DFT results

| Compound | Space group | Method | First-neighbor distance r(Cu–H) [Å] | First-neighbor distance r(Li–H) [Å] | First-neighbor distance r(Ba–H) [Å] |
|---|---|---|---|---|---|
| cubic LiBa2CuH6 | Fm-3m, #225 | r²SCAN | 1.87 | 2.09 | 2.80 |